| Crystal | Symmetry | Case | Method | Surface energy γ [J m⁻²] |
|---|---|---|---|---|
| YAl₃C₃ | P6₃/mmc, #194 | (101̄1) facet, top layer half a plane of Y, then AlC | r2SCAN meta-GGA | 2.76 |
| beta′-Mg₉Si₅ | - | (0001) facet, top layer Mg₃Si, then Si | r2SCAN meta-GGA | 1.03 |